1. Al4Pd2Ir (Cmmm, No. 65): r2SCAN meta-GGA volume-normalized absorption cross section of a small nanosphere in water (400–700 nm) 25 μm²/μm³, volume-normalized absorption cross section of a small nanosphere in water (700–1350 nm) 7.0 μm²/μm³